According to r²SCAN+rVV10//rev-vdW-DF2, the conversion of adsorbed CH3CH(CH3)OH to adsorbed CH3CH(CH2)OH plus adsorbed hydrogen on Ru(0001) covered beforehand by 1.3 DMPD per nm² (1.59 nm² cell, dmpd: 2,4-dimethylpentadienyl) (remark: the same calculation in rev-vdW-DF2 missed its lab check on clean surfaces' barriers; any barrier to entering the layer is left out) has an energy of the activated complex relative to the reactant in the gas phase of -0.31 eV.
According to RPBE//rev-vdW-DF2, NH3* dissociation to NH2* and H* on the Mo(321) surface at a Cp precoverage of 2.4 nm⁻² (supercell area of 1.67 nm²) (remark: the layer has a lower arrangement that the search missed; any barrier to entering the layer is left out) has an energy of the activated complex relative to the reactant in the gas phase of 0.74 eV.
At the rev-vdW-DF2 level, CH3CH2OH* dissociation to CH3CH2O* and H* on the Rh(111) surface at a Cp precoverage of 1.9 nm⁻² (supercell area of 1.57 nm²) (remark: this method missed its lab check on clean surfaces' barriers; any barrier to entering the layer is left out) shows an energy of the activated complex relative to the reactant in the gas phase of 0.00 eV.
According to RPBE//rev-vdW-DF2, CH3CH2OH(ads) → CH2CH2OH(ads) + H(ads) on Ir(111) with 1.9 nm⁻² of preadsorbed hexafluoroacetylacetonate (1.61 nm² cell, hfac: hexafluoroacetylacetonate) (remark: any barrier to entering the layer is left out) has an energy of the activated complex relative to the reactant in the gas phase of 1.30 eV.